Computed values

rev-vdW-DF2//r2SCAN+rVV10 run on α-cristobalite SiO2(101) with 4.9 single silanols per nm², reaction O-Sb(NMe2)2* + H2O → O-Sb(NMe2)(OH)* + HNMe2 (co-reactant's ligand exchange; following O-H* + Sb(NMe2)3 → O-Sb(NMe2)2* + HNMe2; the grafted Sb is bonded to one O of the surface), 1.63 nm² cell (remark: r2SCAN+rVV10 missed its lab check on barriers; a higher saddle may lie on the way; the saddle covers only a later part of the step) finished: activation barrier (from the adsorbed state) = 0.33 eV, transition-state energy (relative to the separated reactants) = -0.29 eV
HSE06 run on HfSiO4 (I41/amd), Al on Si's site next to F on O's site, charge -1, spin 1/2, about Cs symmetry, nucleus: O with 1 Si at 1.60 Å and 2 Hf at 2.18 to 2.19 Å, 2.18 Å from the atom with the most spin, mean of 2 alike (remark: this charge is never the stable one; the sign means little, as η is near 1) finished: quadrupole coupling eQVzz/h of ¹⁷O = 2.74 MHz, field-gradient asymmetry η = 0.99
r²SCAN run on In-Ga-O in the amorphous phase (In:Ga at. ratio 1:5), O atom (bonded to 1 In and 2 Ga; 3.54 Å from the defect) at an O vacancy holding one H (charge -1; as H on metal; the missing O was bonded to 1 In and 2 Ga; nearest metals Ga at 1.6 Å, In at 1.7 Å, Ga at 2.2 Å, Ga at 3.3 Å and In at 3.4 Å) (remark: such values missed their lab check; a learned potential made the glass; metals trap two of the electrons, and in HSE06 such forms are almost never as stable as charge +1; includes a lasting rearrangement of the glass) finished: quadrupole coupling C_Q of ¹⁷O = 5.54 MHz, field-gradient asymmetry η = 0.46
r²SCAN run on TiSi2 (P6222), C40 structure, in shear on (11-21) along [-12-1-3], other stresses relaxed finished: volume change (at 1.4% shear strain) = 0.1 %, volume change (at 3.5% shear strain) = 0.2 %, volume change (at 7% shear strain) = 0.4 %, volume change (at 10.5% shear strain) = 0.7 %, volume change (at 14% shear strain) = 1.1 %, volume change (at 17.5% shear strain) = 1.5 %
BEEF-vdW on rescaled rev-vdW-DF2 geometries run on single Sc dopant replacing a host atom 4.6 Å under the Mo(100) surface (remark: the same calculation in rev-vdW-DF2 missed its lab check on pure metals) finished: substitution energy (Sc taken from solid Sc, Mo returned to solid Mo) = 0.35 eV
r²SCAN run on elemental ruthenium (Fm3̄m, cubic), under uniaxial tension along [210], all other stress components relaxed (remark: past the first instability in r2SCAN) finished: strain energy (at 7.5% tensile strain) = 88.3 meV/atom, strain energy (at 10% tensile strain) = 149.9 meV/atom, strain energy (at 12.5% tensile strain) = 222.0 meV/atom, strain energy (at 15% tensile strain) = 300.7 meV/atom, strain energy (at 16.1% tensile strain) = 336.3 meV/atom, strain energy (at 17.5% tensile strain) = 381.3 meV/atom
DD-RSH-CAM run on Al₇BN₈ (Cm, monoclinic), iron atom occupying a boron lattice site (Fe_B), alloy with an ordered atomic arrangement (remark: less sure for a partly filled d or f shell; this method missed its lab check) finished: transition level above valence band (+1/0) = 0.30 eV, transition level below conduction band (+1/0) = 5.60 eV, transition level above valence band (0/-1) = 3.59 eV, transition level below conduction band (0/-1) = 2.30 eV
r2SCAN+rVV10//rev-vdW-DF2 run on H₂O adsorbate on Al/Cu-terminated η2-CuAl(001) slab (axes b < c < a) (remark: the same calculation in rev-vdW-DF2 missed its lab check on binding energies) finished: harmonic free energy of adsorption at 10 Pa (200 °C) = 0.24 eV, harmonic free energy of adsorption at 10 Pa (300 °C) = 0.46 eV, harmonic free energy of adsorption at 10 Pa (400 °C) = 0.68 eV
r2SCAN + T-matrix and Boltzmann transport run on diamond-cubic germanium (Fd3̄m, cubic), substitutional iodine (I_Ge), BTE-RTA, T = 300 K, q = +1, n_def = 1e20 cm⁻³, carrier-phonon scattering not included (remark: this method missed its lab check on dopants that give free carriers; rough, as its electronic state depends on the k-points; sensitive to a small gap between the defect's levels) finished: phonon frequency (below which 50% of the heat is carried) = 0.91 THz, phonon mean free path (below which 50% of the heat is carried) = 700 nm
DD-PBE0 on HSE06 geometries run on wurtzite zinc monoxide, copper-magnesium pair (Cu_Zn–Mg_Zn), charge +1, spin 1, about C1 symmetry, nucleus: Zn with 4 O at 1.95 to 2.04 Å, 3.29 Å from the atom with the most spin (remark: the isotropic part lacks core polarization) finished: isotropic ⁶⁷Zn hyperfine coupling a = -3.76 MHz, axial ⁶⁷Zn hyperfine coupling b (A∥ = a + 2b) = -0.45 MHz
one-shot HSE06 on r2SCAN+rVV10 orbitals and geometries run on freestanding (011)-oriented HfO₂ thin film 8 cation layers thick, cut from the ferroelectric orthorhombic Pca2_1 phase, polar c axis, 1×2 supercell, 3 F⁻ adsorbed on the positive surface and as many O replaced by F on the negative surface per 74 Å² cell (remark: not checked against measurements; the bare film is only metastable; it may have no barrier to the lower form; only metastable) finished: change in ionisation energy from the bare film (from the bulk band edge, mean of both faces) = 0.98 eV
HSE06 ΔSCF on r2SCAN geometries run on amorphous Ga-Zn oxide (Ga:Zn = 2:1), O atom (of a hydroxyl; neighbours Ga at 1.91 Å (which has 3 O), Zn at 1.98 Å (4 O); H at 0.966 Å; 0.97 Å from the defect) at interstitial H (charge -1; as a hydroxyl; nearest metals Zn at 2.3 Å, Ga at 2.5 Å, Ga at 3.1 Å, Zn at 3.4 Å and Ga at 3.4 Å) (remark: a learned potential made the glass; metals trap two of the electrons; without the cell's charged background, about 0.2 eV higher per unit of positive charge) finished: core-level O 1s binding-energy shift (relative to its element's mean in the defect-free film) = 0.30 eV